* Mn3Al5 (I4/mmm): DFT-r2SCAN shear modulus 86 GPa, Young's modulus 200 GPa
* TmTiGe (P4/nmm): DFT-r2SCAN density 7.90 g/cm³, energy above competing phases -52 meV/atom, states at Fermi level 0.39 per eV per atom
* CsCl-type CaPd: the RPA on formation and cohesion (on r2SCAN's orbitals) formation energy by the RPA -0.634 eV per atom, cohesive energy by the RPA 3.20 eV per atom
* potassium scandium diphosphate (P2₁/c): G0W0 from r2SCAN, before the exciton calculated band gap by G0W0, before the exciton 8.61 eV
* Au₂RhIn (P4/mmm): DFT-r2SCAN density 14.77 g/cm³, energy above competing phases 111 meV/atom, cohesive energy 3.82 eV/atom, states at Fermi level 0.43 per eV per atom
* HgZn₂Te₃ (Cc): DFT-HSE06 calculated band gap 1.44 eV
* ZrFeAl (Amm2): DFT-r2SCAN shear modulus 79 GPa, Young's modulus 195 GPa
* Mg3In (P63/mmc): DFT (LDA) density 3.68 g/cm³, energy above competing phases -3 meV/atom, states at Fermi level 0.44 per eV per atom